Computed values

- Ra3HgNb2O9 in P-3m1, no. 164: DFT-r2SCAN ab-plane hole mass 0.82 m₀, hole effective mass along the c axis 0.94 m₀
- RbK(BF4)2 in R-3m, no. 166: DFT-r2SCAN ab-plane hole mass 15 m₀, hole effective mass along the c axis 8.3 m₀
- Bi2F7 in P21/m, no. 11: r2SCAN+rVV10 hole mass along the a-axis 0.88 m₀, hole effective mass along [010] 1.7 m₀, effective mass of holes along c* 11 m₀
- BaYAgS3 in C2/m, no. 12: r2SCAN+rVV10 hole effective mass along [010] 0.38 m₀, hole effective mass along the c axis 0.73 m₀, hole effective mass perpendicular to the bc plane 20 m₀
- AuSO4 in C2/c, no. 15: DFT-r2SCAN effective hole mass along a direction tilted 3° from the normal to the b–c plane 7.4 m₀, hole effective mass along [010] 9.3 m₀, hole effective mass m_h* at 3° from [001] 14 m₀
- Cd3Te2S in P3m1, no. 156: r2SCAN+rVV10 ab-plane hole mass 0.45 m₀, hole effective mass along the c axis 4.0 m₀
- PON in I212121, no. 24: DFT-r2SCAN hole effective mass along [010] 1.7 m₀, hole mass along the a-axis 2.6 m₀, hole effective mass along the c axis 2.7 m₀
- C17H19ClN2O3 in C2, no. 5: r2SCAN+rVV10 effective mass of holes at an angle of 17° to [10−1] 5.5 m₀, effective mass of holes at an angle of 34° to [101] 28 m₀, hole effective mass along [010] 35 m₀
- CaYInBr6 in P-31c: r2SCAN+rVV10 ab-plane hole mass 0.84 m₀, hole effective mass along the c axis 0.73 m₀
- CmHPo in P-6m2, no. 187: DFT-r2SCAN ab-plane hole mass 0.48 m₀, hole effective mass along the c axis 2.0 m₀
- baddeleyite-type NbON: DFT-r2SCAN effective hole mass along a direction tilted 37° from the normal to the b–c plane 0.86 m₀, hole effective mass m_h* at 37° from [001] 1.4 m₀, hole effective mass along [010] 5.6 m₀
- BiSiF7 in P21, no. 4: DFT-r2SCAN valence-band hole effective mass at an angle of 18° to the reciprocal axis c* 1.3 m₀, hole effective mass along [010] 2.8 m₀, valence-band hole effective mass at an angle of 18° to a 10 m₀